First-principles data

amorphous indium-zinc oxide (5:1 In:Zn), O atom (neighbours In at 2.03 Å (which has 5 O), In at 2.03 Å (3 O), In at 2.12 Å (5 O); 2.92 Å from the defect) at an O vacancy holding one H (charge +1; as H on metal; the missing O was bonded to 1 In and 2 Zn; nearest metals In at 1.8 Å, Zn at 2.1 Å, Zn at 2.7 Å, In at 3.6 Å and In at 3.6 Å) by HSE06 ΔSCF on r²SCAN geometries (remark: not checked against measurements; a learned potential made the glass; without the cell's charged background, about 0.2 eV higher per unit of positive charge) → ΔBE(O 1s) relative to the O mean in the defect-free film 0.55 eV
interstitial Ru in amorphous Hf2Si2O5N2, net charge +1, Fermi energy at midgap, cell average over ground-state sites by DD-PBE0 on r²SCAN geometries (remark: not checked against measurements; a learned potential made the glass) → formation energy with μ_Ru set to the energy of an isolated Ru atom -3.07 eV
O vacancy near the a-Al2O3/c-In2O3(001) (bixbyite) interface, 2.5 Å into the bixbyite In2O3 from interface 2, total charge 0, reaction: the O vacancy + H2 → 2 H on its cations by r²SCAN + transition-state theory with a kT/h prefactor (remark: one path at one site in one model; not checked against measurements) → log10(k_forward [s⁻¹]), ZPE included, at 125 °C 10.5, log10(k_forward [s⁻¹]), ZPE included, at 400 °C 11.7, decadic logarithm of the ZPVE-corrected rate constant of the reverse reaction in s⁻¹ at 125 °C -2.3, decadic logarithm of the ZPVE-corrected rate constant of the reverse reaction in s⁻¹ at 400 °C 4.1
Ni(CH3N(CH3)CH2C(CH3)O)/NiSi(111) (Ni/Si-terminated) by rev-vdW-DF2 → d(Ni–N) in the adsorbate 2.05 Å, length of the longest C-N bond within the adsorbed species 1.50 Å